Simulation summary

We ran binary-encounter-Bethe (BEB) theory on Hartree-Fock orbitals with an ωB97M-V threshold on gaseous Mo(iPrCp) (name: (isopropylcyclopentadienyl)molybdenum) (remark: not checked against measurements; Hartree-Fock's electronic state may differ from DFT's) and found that its electron-impact total ionization cross section (TICS) at 50 eV is 23.1 Å², its electron-impact total ionization cross section (TICS) at 70 eV is 24.1 Å², its electron-impact total ionization cross section (TICS) at 100 eV is 23.3 Å², its electron-impact total ionization cross section (TICS) at 200 eV is 18.3 Å², its electron-impact total ionization cross section (TICS) at 500 eV is 10.7 Å² and its electron-impact total ionization cross section (TICS) at 1000 eV is 6.46 Å².

We ran rev-vdW-DF2//r2SCAN+rVV10 on the reaction H2O(g) → OH* + H* (dissociative adsorption) at two top atoms that surface each other across a trough (bare Si and bare Si) on otherwise H-terminated Si(110) (surface supercell of 1.25 nm²) (remark: not checked against measurements) and found that its E_ads before reaction (negative = bound) is -0.20 eV and its reaction energy relative to the separated reactants is -2.80 eV.

We ran PBEsol on the band of the wag of OH2 bonded to Ga (mixed with the bend of OH bonded to Ga; the lower in wavenumber of 2 such; one mode per cell) on GaN(0001) covered by 3/4 ML OH + 1/4 ML H2O at Ga atop sites (simulation cell of 1.0 nm²) (remark: the slab has an unscreened polarization field) and found that its harmonic vibrational wavenumber ν̃ is 1068 1/cm.

When the ionizing collision of an electron with a free SiHFClI molecule producing SiFClI + H⁺ + 2e is calculated with r2SCAN-D4//ωB97X-D3(BJ) (remark: not checked against measurements), the thermochemical threshold at 0 K is 17.25 eV.

We ran rev-vdW-DF2 on the dissociation of adsorbed CH3NH2 into adsorbed CH2NH2 and H on the Al/Rh-terminated RhAl(110) surface and found that its length of the breaking C-H bond in the transition state is 1.51 Å, its rigid-slab imaginary frequency at the first-order saddle point, given as a positive number is 970 1/cm, its total net Bader charge of the adsorbed species in the TS geometry is -0.23 e and its zero-point vibrational energy correction to the forward reaction barrier is -0.17 eV.

We ran r²SCAN on an O atom (bonded to 2 In and 1 Ga; to 3 In and 1 Ga without the defect; 3.51 Å from the defect) at interstitial H (charge -1; as a hydroxyl; nearest metals Zn at 2.3 Å, Zn at 2.4 Å, In at 2.5 Å, In at 2.7 Å and In at 3.3 Å) in amorphous In-Ga-Zn-O (In:Ga:Zn = 2:1:2) (remark: such values missed their lab check; a learned potential made the glass; metals trap two of the electrons, and in HSE06 such forms are almost never as stable as charge +1; includes a lasting rearrangement of the glass; the sign means little, as η is near 1) and found that its NQCC C_Q for ¹⁷O is 3.96 MHz and its asymmetry η_Q of the quadrupole coupling tensor is 0.94.

We ran PBEsol (partly with r2SCAN force constants) + T-matrix on the Au_Mg defect in Mg1 O1 (Fm-3m, #225) (+1 charge state with 2 unpaired e⁻) (remark: not checked against measurements; the defect's scattering is probably a little low; a weak resonance can come from the cell's size; leaves out scattering by the defect's spin or reorientation) and found that its resonant frequency of phonon–defect scattering is 3.4 THz.

When tetrakis(dimethylamido)zirconium adsorbed on a full inhibitor layer of acetylacetone (enol) (bound by Hacac → C5H7O2* + ½ H2; 3.4 per nm²) on bare TiN(100) surface (supercell area of 1.78 nm²) is calculated with optB88-vdW//r2SCAN+rVV10 (remark: not checked against measurements; its electronic state is in doubt), the molecular ΔE_ads (negative for binding) is -0.90 eV.

When the Cr_Si defect in 4H-SiC (4H polytype, charge +1, spin 1/2, on the hexagonal site of Si, about C1 symmetry, nucleus: Si with 4 C at 1.88 to 1.91 Å, 3.1 Å from the atom with the most spin, mean of 3 alike) is calculated with PBEsol on HSE06 geometries, the N↑ − N↓ in the atom's Voronoi cell is 0.005 electrons.

We ran rev-vdW-DF2 on CO adsorbed on Si-terminated CoSi2(111) precovered with 3.6 CO per nm² (1.12 nm² cell) and found that its net QTAIM charge on the adsorbate is -0.29 e, its work function shift upon adsorption is 0.03 eV and its highest harmonic wavenumber of the adsorbate is 1954 1/cm.

When Ca-doped, O-deficient tetragonal Hf0.5Zr0.5O2 (P42/nmc) with Ca on 3.12% of cation sites and compensating vacancies on 1.56% of O sites (-1% biaxial strain relative to the polar phase's (001) plane, lowest-energy orientation for this phase, one Zr16Hf15CaO63 SQS cell) is calculated with r²SCAN (remark: not checked against measurements), the ε_∞ (mean) is 4.85.

We ran PBEsol ΔSCF on r2SCAN+rVV10 geometries on a C atom (bonded to H and 2 C) of intact adsorbed MgCp2 on bare Rh(111) (coverage 1.01 per nm²) (remark: not checked against measurements; partly dissociated, with a bond stretched by over 18%; at best metastable, as a reacted form is lower) and found that its core-level C 1s binding-energy shift (relative to C bonded to H, 2 C and Mg in gaseous MgCp2, after adding the adsorbate-free surface's work function) is -0.78 eV.